Q: What does r2SCAN with semicore states give for an O atom (bonded to 3 Ga at 1.86 to 2.00 Å) in amorphous InGaZnO4 (defect-free, quenched sample 4) (remark: such values missed their lab check; a learned potential made the glass)?
A: The ¹⁷O C_Q is 3.58 MHz.

Q: What does LAK on r2SCAN geometries give for an O atom (bonded to 3 In and 1 Ga; 3.17 Å from the defect) at interstitial H (charge -1; as H on metal; nearest metals In at 1.9 Å, In at 1.9 Å, Zn at 3.5 Å, Zn at 3.5 Å and In at 3.6 Å) in amorphous In-Ga-Zn oxide (In:Ga:Zn = 4:2:3) (remark: such values missed their lab check; a learned potential made the glass; usually not the lowest form at this charge; includes a lasting rearrangement of the glass)?
A: The ¹⁷O C_Q is -1.93 MHz.

Q: What does r²SCAN give for an O atom (bonded to 1 In, 2 Ga and 1 Zn at 1.89 to 2.26 Å) in a-InGaZnO (In:Ga:Zn = 1:2:1) (pristine, quenched model 4) (remark: such values missed their lab check; a learned potential made the glass)?
A: The ¹⁷O C_Q is 3.93 MHz and the electric field gradient asymmetry parameter is 0.34.

Task: estimate the r²SCAN result for an O atom (bonded to 2 In and 2 Zn; 3.44 Å from the defect) at interstitial H (charge -1; as a hydroxyl; nearest metals In at 2.6 Å, Zn at 2.7 Å, In at 2.7 Å, In at 2.7 Å and In at 2.8 Å) in a-InGaZnO (In:Ga:Zn = 2:1:2) (remark: such values missed their lab check; a learned potential made the glass; it may ionize in a larger cell; metals trap two of the electrons, and in HSE06 such forms are almost never as stable as charge +1; includes a lasting rearrangement of the glass).
Answer: ¹⁷O C_Q -1.60 MHz and electric field gradient asymmetry parameter 0.87

Q: What does HSE06 on r2SCAN geometries give for an O atom (bonded to 3 Ga; 2.71 Å from the defect) at interstitial H (charge -1; as H on metal; nearest metals Ga at 1.6 Å, Ga at 2.6 Å, Ga at 3.1 Å, Ga at 3.2 Å and Ga at 3.3 Å) in amorphous oxide of In and Ga in the atomic ratio 1:5 (remark: such values missed their lab check; a learned potential made the glass; usually not the lowest form at this charge)?
A: The ¹⁷O C_Q is 4.19 MHz.

Task: estimate the r²SCAN result for an O atom (bonded to 1 In, 1 Ga and 1 Zn; 3.29 Å from the defect) at an O vacancy holding one H (charge +1; as H on metal; the missing O was bonded to 1 In and 2 Ga; nearest metals Ga at 1.9 Å, Ga at 1.9 Å, In at 2.7 Å, Zn at 3.4 Å and In at 3.5 Å) in amorphous In-Ga-Zn oxide (In:Ga:Zn = 1:3:2) (remark: such values missed their lab check; a learned potential made the glass).
Answer: ¹⁷O C_Q -3.00 MHz and electric field gradient asymmetry parameter 0.24

Task: estimate the HSE06 on r2SCAN geometries result for an O atom (bonded to 3 In and 1 Ga; 3.79 Å from the defect) at an O vacancy (charge +2; the missing O was bonded to 2 In and 2 Ga; nearest metals Ga at 2.2 Å, In at 2.3 Å, In at 2.5 Å, Ga at 2.8 Å and Zn at 3.3 Å) in amorphous In-Ga-Zn oxide (In:Ga:Zn = 4:1:1) (remark: such values missed their lab check; a learned potential made the glass; includes a lasting rearrangement of the glass).
Answer: ¹⁷O C_Q -2.22 MHz

Q: What does r2SCAN with semicore states give for an O atom (bonded to 2 In and 1 Ga at 1.84 to 2.13 Å) in amorphous oxide of In and Ga in the atomic ratio 1:1 (pristine, quenched model 1) (remark: such values missed their lab check; a learned potential made the glass)?
A: The ¹⁷O C_Q is 5.58 MHz.

Task: estimate the r²SCAN result for an O atom (bonded to 4 Zn; to 1 In and 3 Zn without the defect; 3.00 Å from the defect) at an O vacancy holding one H (charge -1; as H on metal; the missing O was bonded to 1 Ga and 3 Zn; nearest metals Ga at 1.7 Å, Zn at 2.0 Å, Zn at 2.5 Å, Zn at 2.6 Å and Zn at 3.3 Å) in a-InGaZnO (In:Ga:Zn = 1:1:4) (remark: such values missed their lab check; a learned potential made the glass; it may ionize in a larger cell; metals trap two of the electrons, and in HSE06 such forms are almost never as stable as charge +1; includes a lasting rearrangement of the glass).
Answer: ¹⁷O C_Q 3.31 MHz and electric field gradient asymmetry parameter 0.85

Q: What does HSE06 on r2SCAN geometries give for an O atom (bonded to 2 In and 1 Zn; to 2 In and 2 Zn without the defect; 2.21 Å from the defect) at interstitial H (charge +1; as a hydroxyl; nearest metals Zn at 2.3 Å, Zn at 2.5 Å, Zn at 2.5 Å, In at 2.6 Å and In at 2.7 Å) in amorphous In-Ga-Zn oxide (In:Ga:Zn = 3:1:2) (remark: such values missed their lab check; a learned potential made the glass)?
A: The ¹⁷O C_Q is 4.36 MHz.

Task: estimate the HSE06 on r2SCAN geometries result for an O atom (bonded to 2 In and 1 Zn; 3.49 Å from the defect) at interstitial H (charge -1; as a hydroxyl; nearest metals In at 2.6 Å, In at 2.7 Å, In at 2.7 Å, Zn at 2.9 Å and Zn at 3.1 Å) in amorphous oxide of In and Zn in the atomic ratio 1:1 (remark: such values missed their lab check; a learned potential made the glass; metals trap two of the electrons, and in HSE06 such forms are almost never as stable as charge +1; includes a lasting rearrangement of the glass; the sign means little, as η is near 1).
Answer: ¹⁷O C_Q -6.25 MHz

Q: What does HSE06 on r2SCAN geometries give for an O atom (bonded to 3 In and 1 Zn; 3.95 Å from the defect) at interstitial H (charge +1; as a hydroxyl; nearest metals Zn at 2.2 Å, In at 2.5 Å, In at 2.6 Å, In at 2.7 Å and In at 2.9 Å) in a-InGaZnO (In:Ga:Zn = 10:1:1) (remark: such values missed their lab check; a learned potential made the glass)?
A: The ¹⁷O C_Q is 2.14 MHz.

Q: What does LAK on r2SCAN geometries give for an O atom (bonded to 4 In at 2.15 to 2.33 Å) in amorphous In-Zn oxide (In:Zn = 5:1) (defect-free, quenched sample 1) (remark: such values missed their lab check; a learned potential made the glass)?
A: The ¹⁷O C_Q is -2.38 MHz.

Q: What does HSE06 on r2SCAN geometries give for an O atom (bonded to 2 In and 1 Zn; to 3 In and 1 Zn without the defect; 3.30 Å from the defect) at an O vacancy (charge +2; the missing O was bonded to 3 In and 1 Zn; nearest metals Zn at 2.1 Å, In at 2.5 Å, In at 2.8 Å, In at 2.9 Å and Zn at 3.2 Å) in a-InGaZnO (In:Ga:Zn = 5:1:3) (remark: such values missed their lab check; a learned potential made the glass; includes a lasting rearrangement of the glass)?
A: The ¹⁷O C_Q is 5.06 MHz.

Q: What does LAK on r2SCAN geometries give for an O atom (bonded to 2 In and 2 Zn at 2.01 to 2.32 Å) in amorphous In-Ga-Zn oxide (In:Ga:Zn = 5:1:6) (defect-free, quenched sample 2) (remark: such values missed their lab check; a learned potential made the glass)?
A: The ¹⁷O C_Q is 1.89 MHz.

Task: estimate the HSE06 on r2SCAN geometries result for an O atom (bonded to 1 Ga and 2 Zn; 3.35 Å from the defect) at an O vacancy (charge 0; the missing O was bonded to 3 In and 1 Zn; nearest metals Zn at 1.7 Å, In at 1.8 Å, In at 2.2 Å, In at 2.6 Å and Zn at 3.5 Å) in amorphous In-Ga-Zn oxide (In:Ga:Zn = 2:1:1) (remark: such values missed their lab check; a learned potential made the glass; the sign means little, as η is near 1).
Answer: ¹⁷O C_Q 4.00 MHz